Calculated properties

We ran r²SCAN on chalcopyrite BeSnAs2 in I-42d, #122 and found that its electron-phonon coupling λ with 0.05 holes per atom in r2SCAN is 0.273, its logarithmic mean energy of the phonons that couple with 0.05 holes per atom in r2SCAN is 25.3 meV, its superconducting temperature by anisotropic theory with 0.05 holes per atom in r2SCAN is 0.0 K and its superconducting temperature with 0.05 holes per atom in r2SCAN is 0.0 K.

We ran r²SCAN on BiSbTe3 in R3m, #160 and found that its electron-phonon coupling λ with 0.05 holes per atom in r2SCAN is 0.332, its logarithmic mean energy of the phonons that couple with 0.05 holes per atom in r2SCAN is 7.3 meV, its superconducting temperature by anisotropic theory with 0.05 holes per atom in r2SCAN is 0.0 K and its superconducting temperature with 0.05 holes per atom in r2SCAN is 0.0 K.

When CoGeS in P21/c is calculated with r²SCAN, the electron-phonon coupling λ with 0.05 holes per atom in r2SCAN is 0.313, the logarithmic mean energy of the phonons that couple with 0.05 holes per atom in r2SCAN is 21.9 meV, the superconducting temperature by anisotropic theory with 0.05 holes per atom in r2SCAN is 0.1 K and the superconducting temperature with 0.05 holes per atom in r2SCAN is 0.2 K.

We ran r²SCAN on Mg2HgTe3 in Cc, #9 and found that its electron-phonon coupling λ with 0.05 holes per atom in r2SCAN is 0.307, its logarithmic mean energy of the phonons that couple with 0.05 holes per atom in r2SCAN is 6.1 meV, its superconducting temperature by anisotropic theory with 0.05 holes per atom in r2SCAN is 0.0 K and its superconducting temperature with 0.05 holes per atom in r2SCAN is 0.0 K.

When CaB2C6 in Fmm2, #42 is calculated with r²SCAN, the electron-phonon coupling λ with 0.05 holes per atom in r2SCAN is 0.382, the logarithmic mean energy of the phonons that couple with 0.05 holes per atom in r2SCAN is 45.2 meV, the superconducting temperature by anisotropic theory with 0.05 holes per atom in r2SCAN is 1.9 K and the superconducting temperature with 0.05 holes per atom in r2SCAN is 1.3 K.

We ran r²SCAN on Hg3TeS2 in Cc and found that its electron-phonon coupling λ with 0.05 holes per atom in r2SCAN is 0.215, its logarithmic mean energy of the phonons that couple with 0.05 holes per atom in r2SCAN is 5.6 meV, its superconducting temperature by anisotropic theory with 0.05 holes per atom in r2SCAN is 0.0 K and its superconducting temperature with 0.05 holes per atom in r2SCAN is 0.0 K.

When Ge is calculated with r²SCAN, the electron-phonon coupling λ with 0.05 holes per atom in r2SCAN is 0.227, the logarithmic mean energy of the phonons that couple with 0.05 holes per atom in r2SCAN is 20.3 meV, the superconducting temperature by anisotropic theory with 0.05 holes per atom in r2SCAN is 0.0 K and the superconducting temperature with 0.05 holes per atom in r2SCAN is 0.0 K.

When NaAlTe2 in I4/mcm, #140 is calculated with r²SCAN, the electron-phonon coupling λ with 0.05 holes per atom in r2SCAN is 0.326, the logarithmic mean energy of the phonons that couple with 0.05 holes per atom in r2SCAN is 9.4 meV, the superconducting temperature by anisotropic theory with 0.05 holes per atom in r2SCAN is 0.1 K and the superconducting temperature with 0.05 holes per atom in r2SCAN is 0.0 K.

When Ag2CdSiTe4 in I-42m, #121 is calculated with r²SCAN, the electron-phonon coupling λ with 0.05 holes per atom in r2SCAN is 0.303, the logarithmic mean energy of the phonons that couple with 0.05 holes per atom in r2SCAN is 7.1 meV, the superconducting temperature by anisotropic theory with 0.05 holes per atom in r2SCAN is 0.0 K and the superconducting temperature with 0.05 holes per atom in r2SCAN is 0.0 K.

When ordered CuInSe0.5S1.5 in C2, #5 is calculated with r²SCAN, the electron-phonon coupling λ with 0.05 holes per atom in r2SCAN is 0.116, the logarithmic mean energy of the phonons that couple with 0.05 holes per atom in r2SCAN is 11.7 meV, the superconducting temperature by anisotropic theory with 0.05 holes per atom in r2SCAN is 0.0 K and the superconducting temperature with 0.05 holes per atom in r2SCAN is 0.0 K.

We ran r²SCAN on InGeSe in R-3m, #166 and found that its electron-phonon coupling λ with 0.05 holes per atom in r2SCAN is 0.43, its logarithmic mean energy of the phonons that couple with 0.05 holes per atom in r2SCAN is 12.1 meV, its superconducting temperature by anisotropic theory with 0.05 holes per atom in r2SCAN is 2.2 K and its superconducting temperature with 0.05 holes per atom in r2SCAN is 0.7 K.

We ran r²SCAN on MgCd4Te5 in I-4m2 and found that its electron-phonon coupling λ with 0.05 holes per atom in r2SCAN is 0.178, its logarithmic mean energy of the phonons that couple with 0.05 holes per atom in r2SCAN is 6.5 meV, its superconducting temperature by anisotropic theory with 0.05 holes per atom in r2SCAN is 0.0 K and its superconducting temperature with 0.05 holes per atom in r2SCAN is 0.0 K.

We ran r²SCAN on chalcopyrite CdSiAs2 in I-42d, #122 and found that its electron-phonon coupling λ with 0.05 holes per atom in r2SCAN is 0.391, its logarithmic mean energy of the phonons that couple with 0.05 holes per atom in r2SCAN is 15.4 meV, its superconducting temperature by anisotropic theory with 0.05 holes per atom in r2SCAN is 0.6 K and its superconducting temperature with 0.05 holes per atom in r2SCAN is 0.5 K.

When Ag2ZnSnS4 in I-42m, #121 is calculated with r²SCAN, the electron-phonon coupling λ with 0.05 holes per atom in r2SCAN is 0.299, the logarithmic mean energy of the phonons that couple with 0.05 holes per atom in r2SCAN is 12.5 meV, the superconducting temperature by anisotropic theory with 0.05 holes per atom in r2SCAN is 0.0 K and the superconducting temperature with 0.05 holes per atom in r2SCAN is 0.0 K.

We ran r²SCAN on Cu2HgSiSe4 in Pmn21, #31 and found that its electron-phonon coupling λ with 0.05 holes per atom in r2SCAN is 0.158, its logarithmic mean energy of the phonons that couple with 0.05 holes per atom in r2SCAN is 10.6 meV, its superconducting temperature by anisotropic theory with 0.05 holes per atom in r2SCAN is 0.0 K and its superconducting temperature with 0.05 holes per atom in r2SCAN is 0.0 K.

We ran r²SCAN on Cu2HgSnSe2S2 in C2, #5 and found that its electron-phonon coupling λ with 0.05 holes per atom in r2SCAN is 0.12, its logarithmic mean energy of the phonons that couple with 0.05 holes per atom in r2SCAN is 10.0 meV, its superconducting temperature by anisotropic theory with 0.05 holes per atom in r2SCAN is 0.0 K and its superconducting temperature with 0.05 holes per atom in r2SCAN is 0.0 K.

When Ca2In2Se5 in P-3m1, #164 is calculated with r²SCAN, the electron-phonon coupling λ with 0.05 holes per atom in r2SCAN is 0.133, the logarithmic mean energy of the phonons that couple with 0.05 holes per atom in r2SCAN is 9.4 meV, the superconducting temperature by anisotropic theory with 0.05 holes per atom in r2SCAN is 0.0 K and the superconducting temperature with 0.05 holes per atom in r2SCAN is 0.0 K.

When Rb2HgGeTe4 in I-42m, #121 is calculated with r²SCAN, the electron-phonon coupling λ with 0.05 holes per atom in r2SCAN is 0.375, the logarithmic mean energy of the phonons that couple with 0.05 holes per atom in r2SCAN is 6.6 meV, the superconducting temperature by anisotropic theory with 0.05 holes per atom in r2SCAN is 0.2 K and the superconducting temperature with 0.05 holes per atom in r2SCAN is 0.2 K.

When CuGa3P2Se2 in P-4m2, #115 is calculated with r²SCAN, the electron-phonon coupling λ with 0.05 holes per atom in r2SCAN is 0.147, the logarithmic mean energy of the phonons that couple with 0.05 holes per atom in r2SCAN is 14.0 meV, the superconducting temperature by anisotropic theory with 0.05 holes per atom in r2SCAN is 0.0 K and the superconducting temperature with 0.05 holes per atom in r2SCAN is 0.0 K.

When chalcopyrite MgSiAs2 is calculated with r²SCAN, the electron-phonon coupling λ with 0.05 holes per atom in r2SCAN is 0.54, the logarithmic mean energy of the phonons that couple with 0.05 holes per atom in r2SCAN is 18.2 meV, the superconducting temperature by anisotropic theory with 0.05 holes per atom in r2SCAN is 3.1 K and the superconducting temperature with 0.05 holes per atom in r2SCAN is 2.9 K.

We ran r²SCAN on Ag2HgGeSe2S2 in C2 and found that its electron-phonon coupling λ with 0.05 holes per atom in r2SCAN is 0.427, its logarithmic mean energy of the phonons that couple with 0.05 holes per atom in r2SCAN is 6.7 meV, its superconducting temperature by anisotropic theory with 0.05 holes per atom in r2SCAN is 0.4 K and its superconducting temperature with 0.05 holes per atom in r2SCAN is 0.4 K.

We ran r²SCAN on Cu2TiSe3 in C2/m, #12 and found that its electron-phonon coupling λ with 0.05 holes per atom in r2SCAN is 0.246, its logarithmic mean energy of the phonons that couple with 0.05 holes per atom in r2SCAN is 13.3 meV, its superconducting temperature by anisotropic theory with 0.05 holes per atom in r2SCAN is 0.0 K and its superconducting temperature with 0.05 holes per atom in r2SCAN is 0.0 K.

We ran r²SCAN on CuSbS3 in R-3, #148 and found that its electron-phonon coupling λ with 0.05 holes per atom in r2SCAN is 0.186, its logarithmic mean energy of the phonons that couple with 0.05 holes per atom in r2SCAN is 15.3 meV, its superconducting temperature by anisotropic theory with 0.05 holes per atom in r2SCAN is 0.0 K and its superconducting temperature with 0.05 holes per atom in r2SCAN is 0.0 K.

When Cu2In2Se3S in C2 is calculated with r²SCAN, the electron-phonon coupling λ with 0.05 holes per atom in r2SCAN is 0.114, the logarithmic mean energy of the phonons that couple with 0.05 holes per atom in r2SCAN is 10.0 meV, the superconducting temperature by anisotropic theory with 0.05 holes per atom in r2SCAN is 0.0 K and the superconducting temperature with 0.05 holes per atom in r2SCAN is 0.0 K.